{"compound": "Sm3NiSi2", "space_group": "Pnma, No. 62", "method": "GGA-PBEsol", "volume [Å^3/atom]": 22.2}
{"compound": "Cu3GeSe4", "space_group": "I-42m", "method": "r²SCAN", "modulus of elasticity in shear [GPa]": 26, "Young's modulus E [GPa]": 70}